RhCu5 (space group P2/m) | DFT-PBEsol | mean atomic volume: 11.8 Å³ per atom
monoclinic sodium azide | DFT-r2SCAN | strong-absorption onset (α = 10 μm⁻¹): 5.181 eV | spectral reflectance at 589 nm: 8.840 % | index of refraction n for 589 nm light: 1.846 | extinction coefficient at 589 nm: 0.000 | index of refraction n for 193 nm light: 1.473 | extinction coefficient at 193 nm: 2.734; vs experimental value: NaN3 (R-3m): refractive index = 1.52 (along c)
PbHgSe2 (space group Pmc2_1) | AM05 | reciprocal of the direction-averaged inverse hole effective mass: 0.592 m_e
Pt3Ag2Cu2 (space group C2/m), at the lattice parameters of Co3Ag2Cu2 | DFT-PBEsol | mean distance to the closest neighbouring atom: 2.533 Å | ⟨d⟩ from the Pt site to its 12 NNs: 2.621 Å
EuCd2 (space group Imma) | DFT-r2SCAN | magnetic moment: 2.35 μB/atom
MnPtS2 (space group R-3m) | PET-OMat-S (machine-learned potential) | G_VRH: 49.08 GPa | Hill-averaged Young's modulus: 125.8 GPa | elastic stiffness c11: 109.7 GPa | elastic stiffness c12: 40.17 GPa | elastic stiffness c13: 81.06 GPa | elastic stiffness c33: 432.6 GPa
AgHSe (space group Cc) | WC | mean atomic volume: 18.3 Å³ per atom
Fe3Cu2 (space group R-3m) | MACE-MPA-0 (machine-learned potential) (remark: not the ground state) | formation energy from the elements: 0.12 eV/atom